Simulation summary

| compound | symmetry | theory | ΔE$_f$ [eV per atom] |
|---|---|---|---|
| V5MoRu4 | P4/mmm | optPBE-vdW | -0.24 |